Calculated properties

Formula	Symmetry	Case	Method	Result
CoTi	Pm3̄m	-1.5% biaxial strain in the (001) plane	PET-OMat-S (machine-learned potential)	energy relative to the unstrained cell 3.640 meV/atom; mean in-plane stress, positive in tension -2.642 GPa
Si4GeC3	P-43m	+2% uniaxial strain along [111], other dimensions held	PW91	energy relative to the unstrained cell 5.199 meV/atom; uniaxial stress, positive in tension 6.261 GPa